NiSO4·H2O (C2/c)
functional: r2SCAN+U
ΔE to next VB (same spin): 0.15 eV

BaCrF5 (P212121)
functional: r2SCAN+U
ΔE to next VB (same spin): 0.00 eV